Calculated properties

- low-density amorphous InGaZnO<sub>4</sub> (5.53 g/cm³), O atom (of a hydroxyl; neighbours Ga at 1.91 Å (which has 4 O), Zn at 2.01 Å (4 O), In at 2.41 Å (6 O); H at 0.996 Å; 1.0 Å from the defect) at interstitial H (charge +1; as a hydroxyl; nearest metals Zn at 2.4 Å, Ga at 2.5 Å, Ga at 2.5 Å, In at 2.6 Å and In at 3.0 Å): LAK ΔSCF on r2SCAN geometries (remark: a learned potential made the glass; without the cell's charged background, about 0.2 eV higher per unit of positive charge) XPS chemical shift ΔE<sub>b</sub> of the O 1s level relative to its mean in the defect-free film 1.98 eV
- alpha-quartz SiO2 (space group P3221), F on O's site next to Hf on Si's site, charge -1, atom: O with 1 Si at 1.60 Å and 1 Hf at 1.95 Å, 1.9 Å from the defect: HSE06 ΔSCF on r2SCAN geometries (remark: such values missed their lab check) O 1s binding energy shift with respect to the pristine bulk -2.08 eV